Crystal	Space group	Method	Result
C8H8N6NiS2	P21/c	r2SCAN+rVV10	hydrogen 1s occupation number per atom 0.6; hydrogen 1s band centre (filled states only, valence band top at zero) -7.48 eV; sulfur 3p occupation number per atom 4.3; sulfur 3p band centre (filled states only, valence band top at zero) -2.58 eV
InZn	P21/m	r2SCAN	zinc 3d occupation number per atom 10; DOS-weighted average of E − E_F over occupied Zn 3d states -7.77 eV; indium 5s occupation number per atom 1.5; DOS-weighted average of E − E_F over occupied In 5s states -5.09 eV; indium 5p occupation number per atom 2.4; DOS-weighted average of E − E_F over occupied In 5p states -3.37 eV
C14H14Cl2N2O4	P-1	r2SCAN+rVV10	carbon 2p occupation number per atom 2.6; carbon 2p band centre (filled states only, valence band top at zero) -5.02 eV; hydrogen 1s occupation number per atom 0.6; hydrogen 1s band centre (filled states only, valence band top at zero) -5.79 eV; oxygen 2p occupation number per atom 4.5; oxygen 2p band centre (filled states only, valence band top at zero) -3.81 eV
C12H12N2OS	P21	r2SCAN+rVV10	nitrogen 2p occupation number per atom 3.7; nitrogen 2p band centre (filled states only, valence band top at zero) -6.45 eV; sulfur 3p occupation number per atom 4.4; sulfur 3p band centre (filled states only, valence band top at zero) -1.95 eV
IrMgScSn	F-43m	r2SCAN	scandium 3d occupation number per atom 2.2; scandium 3d band centre (filled states only, valence band top at zero) -1.98 eV; iridium 5d occupation number per atom 8.2; iridium 5d band centre (filled states only, valence band top at zero) -2.64 eV; tin 5s occupation number per atom 1.4; tin 5s band centre (filled states only, valence band top at zero) -8.63 eV
AuSr3	Cmcm	r2SCAN+rVV10	gold 5d occupation number per atom 9.9; DOS-weighted average of E − E_F over occupied Au 5d states -4.74 eV
BiRb2Sn	Pbcm	r2SCAN+rVV10	bismuth 6s occupation number per atom 1.8; DOS-weighted average of E − E_F over occupied Bi 6s states -10.99 eV; bismuth 6p occupation number per atom 4.0; DOS-weighted average of E − E_F over occupied Bi 6p states -2.19 eV
Ag4Mg2Zn	Cmmm	r2SCAN	silver 4d occupation number per atom 9.9; DOS-weighted average of E − E_F over occupied Ag 4d states -5.20 eV; zinc 3d occupation number per atom 10; DOS-weighted average of E − E_F over occupied Zn 3d states -7.66 eV
BaCoF6Zn	C2/c	r2SCAN+U	fluorine 2p occupation number per atom 5.8; fluorine 2p band centre (filled states only, valence band top at zero) -3.83 eV
SrMgSi2	Pnma	r2SCAN	silicon 3p occupation number per atom 3.6; DOS-weighted average of E − E_F over occupied Si 3p states -3.35 eV
Ac2FeN3	Immm	r2SCAN	iron 3d occupation number per atom 6.2; iron 3d band centre (filled states only, valence band top at zero) -3.07 eV; actinium 6d occupation number per atom 1.4; actinium 6d band centre (filled states only, valence band top at zero) -2.25 eV; actinium 5f occupation number per atom 0.4; actinium 5f band centre (filled states only, valence band top at zero) -2.09 eV
MgZn3Se4	P-43m	r2SCAN	zinc 3d occupation number per atom 10; zinc 3d band centre (filled states only, valence band top at zero) -6.18 eV; selenium 4p occupation number per atom 5.2; selenium 4p band centre (filled states only, valence band top at zero) -2.14 eV
AcRh2Al5	Immm	r2SCAN	aluminum 3p occupation number per atom 2.0; DOS-weighted average of E − E_F over occupied Al 3p states -3.34 eV
As2PuZr	R-3m	r2SCAN	plutonium 6d occupation number per atom 2.4; plutonium 5f occupation number per atom 5.4; DOS-weighted average of E − E_F over occupied Pu 5f states -1.09 eV; zirconium 4d occupation number per atom 2.9; DOS-weighted average of E − E_F over occupied Zr 4d states -3.08 eV; arsenic 4s occupation number per atom 1.4
C9H10N2S	P-1	r2SCAN+rVV10	carbon 2p occupation number per atom 2.8; carbon 2p band centre (filled states only, valence band top at zero) -5.35 eV; hydrogen 1s occupation number per atom 0.7; hydrogen 1s band centre (filled states only, valence band top at zero) -5.86 eV; nitrogen 2p occupation number per atom 3.4; nitrogen 2p band centre (filled states only, valence band top at zero) -4.95 eV
SrAg5Ga7	Imm2	r2SCAN	silver 4d occupation number per atom 9.8; DOS-weighted average of E − E_F over occupied Ag 4d states -5.48 eV; gallium 4s occupation number per atom 1.3; DOS-weighted average of E − E_F over occupied Ga 4s states -6.09 eV; gallium 4p occupation number per atom 2.3; DOS-weighted average of E − E_F over occupied Ga 4p states -3.55 eV
CrHfMn	Imma	r2SCAN	hafnium 5d occupation number per atom 3.1; DOS-weighted average of E − E_F over occupied Hf 5d states -1.92 eV; chromium 3d occupation number per atom 5.1; DOS-weighted average of E − E_F over occupied Cr 3d states -2.09 eV; manganese 3d occupation number per atom 5.7; DOS-weighted average of E − E_F over occupied Mn 3d states -2.57 eV
AlAuZr	Pnma	r2SCAN	zirconium 4d occupation number per atom 3.1; DOS-weighted average of E − E_F over occupied Zr 4d states -2.09 eV; gold 5d occupation number per atom 9.5; DOS-weighted average of E − E_F over occupied Au 5d states -5.74 eV; aluminum 3p occupation number per atom 2.6; DOS-weighted average of E − E_F over occupied Al 3p states -3.11 eV
Mg6Rh	Cmcm	r2SCAN	rhodium 4d occupation number per atom 9.1; DOS-weighted average of E − E_F over occupied Rh 4d states -2.12 eV
Rb2PbPuO6	R-3m	r2SCAN	plutonium 6d occupation number per atom 1.7; plutonium 6d band centre (filled states only, valence band top at zero) -3.43 eV; plutonium 5f occupation number per atom 4.8; plutonium 5f band centre (filled states only, valence band top at zero) -2.19 eV; oxygen 2p occupation number per atom 4.7; oxygen 2p band centre (filled states only, valence band top at zero) -2.32 eV
AgCuZrTe3	C2/m	r2SCAN+rVV10	silver 4d occupation number per atom 9.9; silver 4d band centre (filled states only, valence band top at zero) -4.71 eV; copper 3d occupation number per atom 9.8; copper 3d band centre (filled states only, valence band top at zero) -2.83 eV; zirconium 4d occupation number per atom 2.9; zirconium 4d band centre (filled states only, valence band top at zero) -2.76 eV
NbTeTi2	P4/mmm	r2SCAN	titanium 3d occupation number per atom 2.9; DOS-weighted average of E − E_F over occupied Ti 3d states -1.52 eV; niobium 4d occupation number per atom 4.5; DOS-weighted average of E − E_F over occupied Nb 4d states -1.66 eV; tellurium 5s occupation number per atom 1.6; DOS-weighted average of E − E_F over occupied Te 5s states -13.11 eV
Ni14SnSb	P4/mmm	r2SCAN	nickel 3d occupation number per atom 8.8; DOS-weighted average of E − E_F over occupied Ni 3d states -2.19 eV; tin 5s occupation number per atom 1.4; DOS-weighted average of E − E_F over occupied Sn 5s states -8.88 eV; tin 5p occupation number per atom 3.1; DOS-weighted average of E − E_F over occupied Sn 5p states -4.70 eV
Fe4Ge2Si2Zr3	Immm	r2SCAN	zirconium 4d occupation number per atom 3.2; DOS-weighted average of E − E_F over occupied Zr 4d states -2.52 eV; iron 3d occupation number per atom 6.8; DOS-weighted average of E − E_F over occupied Fe 3d states -2.53 eV; germanium 4s occupation number per atom 1.3; DOS-weighted average of E − E_F over occupied Ge 4s states -9.38 eV
CrF4In	C2/m	r2SCAN+U+rVV10	indium 5s occupation number per atom 1.7; indium 5s band centre (filled states only, valence band top at zero) -2.44 eV; indium 5p occupation number per atom 0.6; indium 5p band centre (filled states only, valence band top at zero) -4.08 eV; chromium 3d occupation number per atom 3.9; chromium 3d band centre (filled states only, valence band top at zero) -4.57 eV
AgBa2I2S2	I4/mmm	r2SCAN+rVV10	iodine 5p occupation number per atom 5.7; DOS-weighted average of E − E_F over occupied I 5p states -2.25 eV
Ni2S3V	P21/m	r2SCAN+rVV10	nickel 3d occupation number per atom 8.7; DOS-weighted average of E − E_F over occupied Ni 3d states -2.23 eV; vanadium 3d occupation number per atom 3.9; DOS-weighted average of E − E_F over occupied V 3d states -2.61 eV; sulfur 3p occupation number per atom 4.5; DOS-weighted average of E − E_F over occupied S 3p states -4.38 eV
Cl3Li13N10P4	Fm-3m	r2SCAN	phosphorus 3p occupation number per atom 1.4; phosphorus 3p band centre (filled states only, valence band top at zero) -6.04 eV; nitrogen 2p occupation number per atom 4.6; nitrogen 2p band centre (filled states only, valence band top at zero) -2.69 eV; chlorine 3p occupation number per atom 5.7; chlorine 3p band centre (filled states only, valence band top at zero) -3.33 eV
Ag2HNi3O12P3	Ima2	r2SCAN+U	phosphorus 3p occupation number per atom 1.1; phosphorus 3p band centre (filled states only, valence band top at zero) -6.51 eV; oxygen 2p occupation number per atom 5.1; oxygen 2p band centre (filled states only, valence band top at zero) -4.52 eV
Nd3InC	Pm-3m	r2SCAN	carbon 2p occupation number per atom 3.2; DOS-weighted average of E − E_F over occupied C 2p states -1.72 eV
In7MgSr2	P-4m2	r2SCAN	indium 5s occupation number per atom 1.1; DOS-weighted average of E − E_F over occupied In 5s states -6.01 eV; indium 5p occupation number per atom 2.5; DOS-weighted average of E − E_F over occupied In 5p states -2.88 eV
AsSe2SnY4	P2/m	r2SCAN+rVV10	yttrium 4d occupation number per atom 2.0; tin 5s occupation number per atom 1.3; DOS-weighted average of E − E_F over occupied Sn 5s states -7.58 eV; tin 5p occupation number per atom 3.2; DOS-weighted average of E − E_F over occupied Sn 5p states -1.85 eV; arsenic 4s occupation number per atom 1.5